Task: estimate the PET-OMAD-S (machine-learned potential) result for a neutral nitrogen monovacancy (V_N) (site 3 of 3) in trigonal Ti₂CN [No. 156] (48-atom supercell, elemental reference states).
Answer: formation enthalpy 3.19 eV

Task: estimate the r²SCAN result for a neutral copper monovacancy (V_Cu) (next to 8 Cu and 2 Zn) in triclinic YCu₁₁Zn [No. 2] (26-atom supercell, elemental reference states).
Answer: formation enthalpy 1.05 eV

Q: What does r2SCAN+rVV10 give for a neutral cobalt monovacancy (V_Co) (next to 6 Co and 8 Ga) in tetragonal RhCo₄Ga₅ [No. 123] (40-atom supercell, elemental reference states) (remark: doubtful: it includes the strain energy of another functional's geometry)?
A: The formation enthalpy is 0.28 eV.

Task: estimate the MACE-MPA-0 (machine-learned potential) result for a neutral H interstitial in Ba6RhSb2 [P31m] (27-atom cell, from the pure elements).
Answer: formation enthalpy -0.81 eV

Q: What does HSE06 give for neutral rhenium on the niobium site (Re_Nb) (site 2 of 2) in orthorhombic Nb₂WReSe₈ [No. 25] (24-atom supercell, elemental reference states) (remark: doubtful: it includes the strain energy of another functional's geometry)?
A: The formation enthalpy is 1.00 eV.

Task: estimate the PBEsol result for neutral aluminum on the copper site (Al_Cu) (site 1 of 5) in monoclinic Ca₂Cu₇Al₃ [No. 10] (24-atom supercell, elemental reference states).
Answer: formation enthalpy -0.40 eV

Task: estimate the BLYP result for a neutral tin monovacancy (V_Sn) (site 5 of 6) in monoclinic Sn₃Si₂ [No. 8] (30-atom simulation cell, Si-rich chemical potentials) (remark: doubtful: it includes the strain energy of another functional's geometry).
Answer: formation enthalpy -0.04 eV

Q: What does MS1 give for a neutral Pd vacancy in Pd6BiO8 [Fm-3m] (30-atom cell, from the pure elements) (remark: doubtful: it includes the strain energy of another functional's geometry)?
A: The formation enthalpy is 1.22 eV.

Q: What does MACE-MPA-0 (machine-learned potential) give for a neutral He interstitial in YRuGa5 [P4/mmm] (28-atom cell, from the pure elements)?
A: The formation enthalpy is 0.74 eV.

Q: What does r²SCAN give for neutral interstitial gold (Auᵢ) in triclinic SrAu₁₀Zn₂ [No. 2] (26-atom supercell, elemental reference states)?
A: The formation enthalpy is 1.11 eV.

Task: estimate the PET-OMat-S (machine-learned potential) result for a neutral Zn-on-La antisite (12-fold site) in La3ScZn4 [P4/mmm] (32-atom cell, from the pure elements).
Answer: formation enthalpy 0.58 eV

Q: What does r2SCAN+D3(BJ) give for a neutral lead monovacancy (V_Pb) (4-fold site) in trigonal PbZnS₂ [No. 156] (32-atom supercell, elemental reference states)?
A: The formation enthalpy is 2.51 eV.

Task: estimate the PET-OMAD-S (machine-learned potential) result for a neutral gallium monovacancy (V_Ga) in cubic Ir₂ZnGa [No. 225] (32-atom supercell, elemental reference states).
Answer: formation enthalpy 3.46 eV

Q: What does PET-OMat-S (machine-learned potential) give for a neutral Au vacancy in TiAu2Sn [P4/mmm] (32-atom cell, from the pure elements)?
A: The formation enthalpy is 0.67 eV.

Q: What does r²SCAN give for a neutral yttrium monovacancy (V_Y) (site 2 of 2) in trigonal La₃Y₂LuO₉ [No. 156] (45-atom supercell, elemental reference states)?
A: The formation enthalpy is 13.33 eV.

Task: estimate the PBEsol result for a neutral palladium monovacancy (V_Pd) (9-fold site) in trigonal YScPd [No. 157] (27-atom supercell, elemental reference states).
Answer: formation enthalpy 3.23 eV

Task: estimate the rev-vdW-DF2 result for a neutral Zr vacancy (site 2 of 3) in Zr5P2Se4 [C2/m] (33-atom cell, from the pure elements) (remark: doubtful: it includes the strain energy of another functional's geometry).
Answer: formation enthalpy 2.30 eV

Q: What does rMS-RPBEl give for a neutral Ta vacancy in TaWMo2N4 [P-3m1] (32-atom cell, from the pure elements) (remark: doubtful: it includes the strain energy of another functional's geometry)?
A: The formation enthalpy is 0.54 eV.

Task: estimate the PET-OMat-S (machine-learned potential) result for a neutral barium monovacancy (V_Ba) in cubic Ba₃Co₄Ge₄ [No. 217] (33-atom supercell, elemental reference states).
Answer: formation enthalpy 1.57 eV

Q: What does PET-OMat-S (machine-learned potential) give for a neutral carbon monovacancy (V_C) (site 2 of 2) in orthorhombic Ge₂Si₃C₃ [No. 38] (32-atom supercell, elemental reference states)?
A: The formation enthalpy is 1.36 eV.

Task: estimate the mBEEF result for a neutral Li interstitial in Zn7Se5Te2 [R3m] (42-atom cell, from the pure elements) (remark: doubtful: it includes the strain energy of another functional's geometry).
Answer: formation enthalpy 0.72 eV

Q: What does LDA give for a neutral H interstitial in CaSb2O4 [C2/m] (28-atom cell, from the pure elements) (remark: doubtful: it includes the strain energy of another functional's geometry)?
A: The formation enthalpy is 0.94 eV.

Q: What does HSE06 give for a neutral H interstitial in V2O5 [Cc] (28-atom cell, V-rich) (remark: doubtful: it includes the strain energy of another functional's geometry)?
A: The formation enthalpy is -0.84 eV.

Q: What does r2SCAN+rVV10 give for a neutral zinc monovacancy (V_Zn) (site 3 of 3) in rhombohedral ScZn₃GaO₆ [No. 160] (33-atom supercell, elemental reference states) (remark: doubtful: it includes the strain energy of another functional's geometry)?
A: The formation enthalpy is 6.41 eV.

Task: estimate the PBEsol result for a neutral Si vacancy (site 3 of 4) in Si7C3 [I-4m2] (50-atom cell, C-rich).
Answer: formation enthalpy -3.86 eV

Q: What does optPBE-vdW give for a neutral Ni-on-Al antisite (next to 6 Ni) in Zr2PdNi3Al2 [P3m1] (32-atom cell, from the pure elements)?
A: The formation enthalpy is 1.27 eV.

Q: What does HSE06 give for a neutral phosphorus monovacancy (V_P) (site 2 of 3) in rhombohedral In₈P₃As₅ [No. 160] (48-atom supercell, elemental reference states) (remark: doubtful: it includes the strain energy of another functional's geometry)?
A: The formation enthalpy is 3.00 eV.

Task: estimate the r2SCAN+SOC result for a neutral tantalum monovacancy (V_Ta) (11-fold site) in orthorhombic Ta₁₀Ge₅Si [No. 22] (32-atom supercell, elemental reference states) (remark: doubtful: it includes the strain energy of another functional's geometry).
Answer: formation enthalpy 2.42 eV

Task: estimate the HSE06 result for neutral tin on the tantalum site (Sn_Ta) in tetragonal TaSn₂ [No. 140] (24-atom simulation cell, Sn-rich chemical potentials) (remark: doubtful: it includes the strain energy of another functional's geometry).
Answer: formation enthalpy 0.72 eV

Task: estimate the rVV10 result for a neutral Te vacancy (site 3 of 4) in Mo3VTe8 [P-6m2] (36-atom cell, from the pure elements).
Answer: formation enthalpy 1.91 eV

Q: What does LDA give for a neutral carbon monovacancy (V_C) (site 1 of 2) in monoclinic NaC₂O₂ [No. 14] (40-atom supercell, elemental reference states) (remark: doubtful: it includes the strain energy of another functional's geometry)?
A: The formation enthalpy is 0.84 eV.

Q: What does r2SCAN+rVV10 give for neutral calcium on the manganese site (Ca_Mn) in orthorhombic Ca₂MnWN₄ [No. 31] (32-atom supercell, elemental reference states) (remark: doubtful: it includes the strain energy of another functional's geometry)?
A: The formation enthalpy is -1.79 eV.